First-principles data

HSE06+D3(BJ)-ATM gives Mg2SnSiN4 [Pm, No. 6] (remark: doubtful: it includes the strain energy of another functional's geometry) a ΔE_mix vs. P3m1 MgSiN2 and P3m1 MgSnN2 of -7.925 meV per atom.